Simulation summary

We ran r2SCAN+D4 on ordered Al0.5Ga0.5P0.75As0.25 (space group Pm) (uniaxial strain ∥ [100]: +0.8%) and found that its harmonic average of the effective mass of holes over crystal directions is 0.325 m0.

We ran r2SCAN on Sc3Ge2N3O4 (space group I-4m2) and found that its average electron effective mass is 0.95 m0.

We ran r2SCAN on GaInO3 (space group C2/m) (remark: doubtful) and found that its harmonic average of the effective mass of holes over crystal directions is 0.847 m0.

We ran LDA on TiSiN2O (space group Cc) ((010) biaxial strain, ε = +2.4%) and found that its calculated smallest direct gap is 2.288 eV.

We ran LDA on Sc3B2N5 (space group C2/m) and found that its total DOS at the Fermi energy is 0.112 states/eV per atom.

When delafossite PdCoO2 (space group R-3m) (-1% uniaxial strain along [11-20]) is calculated with PBEsol, the ⟨vF⟩ is 4.844 10⁵ m/s, the strain energy is 0.937 meV/atom and the σ_uniaxial (tensile > 0) is -2.753 GPa.

We ran CHGNet 0.3.0 (machine-learned potential) on In4AuCo (space group R-3m) ((10-10) biaxial strain, ε = -1.2%) and found that its strain energy is 0.502 meV/atom and its average in-plane stress (tensile positive) is -0.295 GPa.

We ran RPBE on PtCo3Si4 (space group R3) and found that its mean density of states in a window of roughly ±0.2 eV centred on EF is 0.431 states/eV per atom.

When HfZrC2 (space group R-3m) (+1.6% biaxial strain in the (11-20) plane) is calculated with WC, the mean density of states in a window of roughly ±0.2 eV centred on EF is 0.151 states/eV per atom and the ⟨vF⟩ is 5.924 10⁵ m/s.

We ran revTPSS on ordered Sn0.375Si0.125Ge0.5 (space group R3) ((0001) biaxial strain, ε = +2%) and found that its calculated bandgap is 0.00 eV.

When AuSbSeTe (space group P3m1) (on the lattice of AgSbSeTe) is calculated with PBE, the softest optical mode frequency at q = 0 (negative if unstable) is 24.59 cm⁻¹.

We ran r2SCAN on In5CuS4Se4 (space group Cmm2) and found that its average electron effective mass is 0.15 m0.